## C2 P2 Ti3 V1 (No. 164)
DFT-LDA results
remark: doubtful: it includes the strain energy of another functional's geometry
relative energy vs. P3m1 ordering: -0.507 meV per atom

## ordered Hf0.5Zr1.5PbAs (No. 164), P-3m1 chemical order, 17% hetero-pairs
HSEsol+SOC results
remark: doubtful: it includes the strain energy of another functional's geometry
relative energy vs. P3m1 ordering: 0.121 meV per atom

## S1 Se1 W1 (No. 187), P-6m2 chemical order, 7% hetero-pairs
rVV10 results
remark: doubtful: it includes the strain energy of another functional's geometry
relative energy vs. P3m1 ordering: 0.952 meV per atom

## BaSrZn6In (P-3m1), P-3m1 order with 100% unlike pairs
HSE results
remark: doubtful: it includes the strain energy of another functional's geometry
relative energy vs. P3m1 ordering: 1.621 meV per atom

## Zr3NbAl2C2 (P-3m1), P-3m1 order with 0% unlike pairs
WC results
remark: doubtful: it includes the strain energy of another functional's geometry
relative energy vs. P3m1 ordering: 9.870 meV per atom

## ZrTiVN3 (P-3m1), P-3m1 order with 0% unlike pairs
WC results
remark: doubtful: it includes the strain energy of another functional's geometry
relative energy vs. P3m1 ordering: 4.783 meV per atom

## ordered Hf1.5Ti0.5CS (No. 164), P-3m1 chemical order, 5% hetero-pairs
PET-MAD-S 1.6 (machine-learned potential) results
relative energy vs. P3m1 ordering: 3.250 meV per atom